DFT results

compound, space group, system, method, remark, result
Ag2CdSnS4, Pm, -, r²SCAN+rVV10, -, calculated bandgap energy 0.00 eV
Al4 Y1 Zr1, "F-43m, cubic", -, hybrid DFT (HSE06), -, density of states N(E) averaged over approximately E_F ± 0.2 eV 0.273 states/eV per atom; G_VRH 83.83 GPa; Young's modulus E in the Hill approximation 197.1 GPa; C11 227.4 GPa; C12 38.05 GPa; C44 77.30 GPa
Hg3 S2 Te1, "Imm2, orthorhombic", -, Stillinger-Weber (force field), without LO-TO splitting, highest phonon wavenumber at q = 0 (without LO–TO splitting) 343 cm-1
Mo1 O6 W1, "R3m, rhombohedral", +1% uniaxial strain parallel to [0001], mBEEF, -, "elastic strain energy 0.458 meV/atom; σ (uniaxial, tension positive) 1.349 GPa"
Ga2AlNP2, I-4m2, "+3% uniaxial strain along [001], other dimensions held", PBEsol+D3(BJ), -, "elastic strain energy 6.805 meV/atom; σ (uniaxial, tension positive) 4.673 GPa"
Ca1 Pb1 Te2, "P4/mmm, tetragonal", -, hybrid DFT (HSE06), -, E_f -1.15 eV atom⁻¹
GaInNAs, Pmn21, -1% biaxial strain in the (001) plane, DFT-PBEsol, -, "density of states N(E) averaged over approximately E_F ± 0.2 eV 0.029 states/eV per atom; elastic strain energy 1.441 meV/atom; average in-plane normal stress (+ tensile, − compressive) -1.237 GPa"
Ga1 La4 Mg3, "R-3m, rhombohedral", -1.5% uniaxial strain parallel to [1-100], HSEsol, -, volume per atom 28.9 Å3/atom
CdGe2O2Br2, C2/m, -, r²SCAN+rVV10, -, average bond length from Ge to its 3 closest atoms 2.057 angstrom
Al1 Ta2 Zr3, "Cmmm, orthorhombic", -, DFT-PBEsol, -, volume per atom 19.6 Å3/atom
B4 Hf3 Ti1, "Pmm2, orthorhombic", -, hybrid DFT (HSE06), -, lowest optical phonon frequency at Γ (imaginary shown as negative) 124.6 cm-1
Nb2Se5, Fdd2, -, DFT (r2SCAN), doubtful: this method may have relaxed the cell to another structure than the given one, calculated bandgap energy 1.20 eV
C1 Ge5 Sn2, "R3m, rhombohedral", -, PET-MAD-S 1.6 (machine-learned potential), -, G_VRH 13.03 GPa; Young's modulus E in the Hill approximation 35.54 GPa; C11 93.03 GPa; C12 29.85 GPa; C13 22.31 GPa; C33 64.54 GPa
LaSeF, R-3m, -, DFT (r2SCAN), -, lowest optical phonon frequency at Γ (imaginary shown as negative) 24.88 cm-1; average high-frequency dielectric constant 4.773; polarization-averaged long-wavelength refractive index 2.185; refractive index difference n_e − n_o 0.052
Th4N4BrF3, I4mm, -, HSE06+BSE, doubtful, E_b (lowest direct exciton) 0.508 eV; 589 nm refractive index with excitonic contributions included 2.339
Al1 As1 P1 Tl1, "R3m, rhombohedral", -, DFT (r2SCAN), -, lowest optical phonon frequency at Γ (imaginary shown as negative) 31.93 cm-1